Calculated properties

Q: What does DFT-r2SCAN give for C at the Si site with added H near the interface between SiO2 and 4H-SiC(11-20) (depth 0.9 Å in 4H-SiC, interface 1) (remark: one site in one model; the same calculation in HSE06 missed its lab check)?
A: The thermodynamic charge-state transition energy (+1/-1) measured from the valence band top of 4H-SiC is 1.24 eV.